{"formula": "W3NbO8", "sg": "P2/m", "xc": "DFT-PBE", "⟨dNN⟩ (W site, 6-fold coordination) [Å]": 2.028}